Formula & System & Method & Remark & out-of-plane E-field in the film (negative if depolarizing) [MV/cm] \\
\hline
short-circuited Mo(110)/wurtzite Al0.67Sc0.33N(0001)/Mo(110) capacitor & 8 cation planes thick, ordered alloy with zigzag chains of the rarer cation, bcc Mo strained to fit the film, abrupt single-domain model, with 1/3 N removed and 1/3 O added for each outermost cation at its top interface, polarized away from the top interface & PBEsol on r2SCAN+rVV10 geometries & not checked against measurements & 2.0 \\
shorted capacitor of polar (Pca21) ZrO2 (001) on Ti-ended TiN(111) and under Mo(110) & 8 cation planes thick, rock-salt TiN and bcc Mo strained to fit the film, abrupt single-domain model, polarization counted from cubic fluorite, polarized toward the top interface & PBEsol on r2SCAN+rVV10 geometries & not checked against measurements & 3.2 \\
short-circuited Nb(111)/wurtzite Al0.67Sc0.33N(0001)/Nb(111) capacitor & 8-cation-plane alloy film, zigzag-chain minority-cation order, Nb (bcc) strained to match, abrupt contacts, single-domain state & TASK on r2SCAN+rVV10 geometries & not checked against measurements; the electrode is strained by up to 5.3% & -1.3 \\
wurtzite-phase Zn0.67Mg0.33O (0001) layer between two grounded Hf (0001) contacts & t = 8 cation layers, cation-ordered alloy (minority species in zigzag chains), Hf (hcp) strained to lattice-match the film, monodomain state & RPBE on r2SCAN+rVV10 geometries & not checked against measurements; an interface reacted; a band edge is near the Fermi level in r2SCAN+rVV10, so carriers may spill into the film & 0.9 \\
a shorted capacitor of polar (Pca21) Hf0.5Zr0.5O2 (111) between Ir(111) electrodes & 6 cation planes thick, ordered alloy, fcc Ir strained to fit the film, abrupt single-domain model, polarization counted from cubic fluorite, with 1 O added for each outermost cation at its top interface, polarized away from the top interface & RPBE on r2SCAN+rVV10 geometries & not checked against measurements & -5.5 \\
NiAl(001)/KNbO3(001)/NiAl(001) capacitor (P4mm film, Ni-terminated electrodes) under short-circuit boundary conditions & 16 cation planes thick, ending in NbO2 below and KO above, CsCl-type NiAl strained to fit the film, abrupt single-domain model, polarized toward the top interface, reached by spontaneous reversal from the opposite polarity & PBEsol on r2SCAN+rVV10 geometries & not checked against measurements; sensitive to the k-mesh; carriers spilled into the film in r2SCAN+rVV10, so barriers and fields reflect a pinned band edge, not the interface & -0.4 \\
polar Pca2_1 HfO2(001) slab between the Ti faces of two TiN(111) electrodes shorted together & NaCl-type TiN strained onto a film of 8 cation planes, sharp-interface monodomain model, polarization relative to the cubic CaF₂-type structure & RPBE on r2SCAN+rVV10 geometries & not checked against measurements & 0.8 \\
short-circuited Pt(111)/wurtzite AlN(0001)/Pt(111) capacitor & 8 cation planes thick, fcc Pt strained to fit the film, abrupt single-domain model, with 1/3 N added for each outermost cation at its top interface, polarized toward the top interface & TASK on r2SCAN+rVV10 geometries & not checked against measurements; an electrode reconstructed & -3.0 \\
polar Pca2_1 Hf0.5Zr0.5O2(001) slab between the Ti faces of two TiN(111) electrodes shorted together & 8 cation planes thick, ordered alloy, rock-salt TiN strained to fit the film, abrupt single-domain model, polarization counted from cubic fluorite, with W in place of all the outermost cations and 1 O added for each outermost cation at its top interface, polarized toward the top interface & TASK on r2SCAN+rVV10 geometries & not checked against measurements; sensitive to spin & 7.3 \\
shorted FeCAP made of (001)-oriented Pca21 Hf0.5Zr0.5O2 and W(110) electrodes & single-domain ordered alloy film of 8 cation planes at a biaxial strain of +1%, atomically sharp contacts to bcc tungsten strained to match it, polarization with respect to the cubic fluorite phase & PBEsol on r2SCAN+rVV10 geometries & not checked against measurements & 2.8 \\
Pca2_1 Hf0.5Zr0.5O2(111) ferroelectric capacitor with Pt(111) electrodes under short-circuit boundary conditions & 6 cation planes thick, ordered alloy, fcc Pt strained to fit the film, abrupt single-domain model, polarization counted from cubic fluorite, with La in place of all the outermost cations and 1/2 O removed for each outermost cation at its top interface, polarized away from the top interface & LDA on r2SCAN+rVV10 geometries & not checked against measurements & -6.4 \\
a shorted capacitor of polar (Pca21) ZrO2 (001) between Pt(111) electrodes & 8 cation planes thick, fcc Pt strained to fit the film, abrupt single-domain model, polarization counted from cubic fluorite & RPBE on r2SCAN+rVV10 geometries & not checked against measurements; the electrode is strained by up to 5.3%; an electrode reconstructed & 2.3 \\
(0001)-oriented wurtzite Al0.67Sc0.33N between short-circuited titanium-terminated TiN(111) electrodes & 8 cation planes, ordered alloy, zigzag minority-cation chains, rock-salt TiN matched to film, abrupt, single domain, Ru-for-metal swap in the first electrode plane at the top interface, polarized away from the top interface & PBEsol on r2SCAN+rVV10 geometries & not checked against measurements; the electrode is strained by up to 5.6%; an electrode reconstructed & -0.3 \\